Within r²SCAN, Mn2Sn (P-62m) (spins ferromagnetic) is found to have a magnetic moment of 2.23 μB per atom. Experiment gives Mn2Sn (P63/mmc) a saturation moment per atom of 0.9 μB.